According to transition-state theory on HSE06-D3(BJ)//r2SCAN+rVV10, the reaction [CHO2]* + MoCl5 → Cl* + [CHO2]MoCl4 at a full inhibitor layer of HCOOH (bound by HCOOH + OH* → CHO2* + H2O; 4.1 per nm²), less one molecule per cell, on amorphous SiO₂ with 4.1 OH/nm² (1.45 nm² supercell, gas pressure 10 Pa) (remark: not checked against measurements; a higher saddle may lie on the way; an unconfirmed saddle; one patch of a glass that a learned potential made; the slab has a lower form; with estimated vibrations) has an Arrhenius activation energy Ea with the adsorbed state as initial state, T = 400 °C of 1.37 eV, a base-10 logarithm of the unimolecular rate constant from the adsorbed state in s⁻¹ at 400 °C of 2.4, a lg(k_rev/s⁻¹), T = 400 °C of 7.6 and a lg of the reactive collision probability at the surface at 400 °C of -8.2. At the transition-state theory on optB88-vdW//r2SCAN+rVV10 level, the reaction benzaldehyde → C7H6O* (in which the surface's Si-N bond parts) on NH₂/NH-terminated amorphous Si₃N₄ (4.3 NH₂/nm², 4.3 NH/nm²) (1.16 nm² supercell, gas pressure 10 Pa) (remark: r2SCAN+rVV10 missed its lab check on sticking probabilities; its edge-sharing tetrahedra may be unusually reactive; one patch of a glass that a learned potential made; the slab has a lower form) shows an Arrhenius activation energy Ea with the adsorbed state as initial state, T = 250 °C of 1.23 eV, a base-10 logarithm of the unimolecular rate constant from the adsorbed state in s⁻¹ at 250 °C of -0.8, a lg(k_rev/s⁻¹), T = 250 °C of -1.8 and a log10 of the site-normalized forward reaction rate in s⁻¹ at 250 °C, treating the reaction as irreversible of -6.2.